DFT results

[r2SCAN] zinc-blende indium phosphide (space group F4̄3m, no. 216), phosphorus-on-indium antisite paired with a phosphorus-on-indium antisite, charge -2, atom: P with 3 P at 2.16 to 2.23 Å, part of the defect: net Bader charge on P in the ground state = -0.08 e, Bader charge difference Δq of P (defective minus pristine crystal) = 0.74 e